Calculated properties

orthorhombic AuN₂Ti₅ in Cmmm by DFT (r2SCAN) => total magnetic moment per atom 0.0 Bohr magnetons per atom
α-Ca(BH4)2 in Fddd by hybrid DFT (HSE06) => total magnetic moment per atom 0.0 Bohr magnetons per atom
Li$_{3}$NdMg$_{2}$Pt$_{3}$ in Amm2, orthorhombic by DFT (r2SCAN) (remark: 4f moments left out) => total magnetic moment per atom 0.0 Bohr magnetons per atom
Li$_{2}$SiTeO$_{6}$ in P$\bar{3}$1c, trigonal by DFT (r2SCAN) => total magnetic moment per atom 0.0 Bohr magnetons per atom
DyAg2In in Fm-3m by DFT (PBE) (remark: 4f moments left out) => total magnetic moment per atom 0.0 Bohr magnetons per atom
Fr2CdSnPo4 in C2 by r²SCAN+rVV10 => total magnetic moment per atom 0.0 Bohr magnetons per atom
Ti$_{6}$CuAgN$_{2}$ in Pmmn, orthorhombic by DFT (r2SCAN) => total magnetic moment per atom 0.0 Bohr magnetons per atom
Tl$_{2}$WF$_{6}$ in I4/mmm, tetragonal by r²SCAN+rVV10 (remark: the magnetic order is undecided) => total magnetic moment per atom 0.2 Bohr magnetons per atom
YNiMn$_{2}$O$_{6}$ in Pc, monoclinic by r²SCAN+U => total magnetic moment per atom 0.5 Bohr magnetons per atom
Mn2Ni2Be in P4/mmm by r²SCAN+rVV10 => total magnetic moment per atom 0.0 Bohr magnetons per atom
AuGaCl4 in P-42c by DFT (r2SCAN) => total magnetic moment per atom 0.0 Bohr magnetons per atom
chromium vanadate in Pnma, orthorhombic by r²SCAN+U => total magnetic moment per atom 0.0 Bohr magnetons per atom
tetragonal rubidium dihydrogen phosphate by DFT (r2SCAN) => total magnetic moment per atom 0.0 Bohr magnetons per atom
KSr$_{2}$BiTe$_{4}$ in P4/mmm, tetragonal by DFT (r2SCAN) => total magnetic moment per atom 0.0 Bohr magnetons per atom
MgMnS2 in R-3m by r²SCAN+rVV10 => total magnetic moment per atom 0.0 Bohr magnetons per atom
Be2Al2O5 in C2/m by DFT (PBE) => total magnetic moment per atom 0.0 Bohr magnetons per atom
KCuO2 in Cmcm by DFT (r2SCAN) => total magnetic moment per atom 0.0 Bohr magnetons per atom
Ca$_{2}$Ir$_{3}$Ga in P6$_{3}$/mmc, hexagonal by DFT (r2SCAN) => total magnetic moment per atom 0.0 Bohr magnetons per atom
CuBeAs in F-43m by r²SCAN+rVV10 => total magnetic moment per atom 0.0 Bohr magnetons per atom
K2Cd3Bi4 in Cmce by r²SCAN+rVV10 => total magnetic moment per atom 0.0 Bohr magnetons per atom
SrNpO$_{4}$ in R$\bar{3}$m, rhombohedral by DFT (PBE) => total magnetic moment per atom 0.2 Bohr magnetons per atom
Sr$_{2}$MnUO$_{6}$ in Fm$\bar{3}$m, cubic by r²SCAN+U => total magnetic moment per atom 0.5 Bohr magnetons per atom
CsCuF$_{5}$ in Immm, orthorhombic by DFT (r2SCAN) => total magnetic moment per atom 0.0 Bohr magnetons per atom
Rb$_{2}$HfO$_{3}$ in Cmcm, orthorhombic by r²SCAN+rVV10 => total magnetic moment per atom 0.0 Bohr magnetons per atom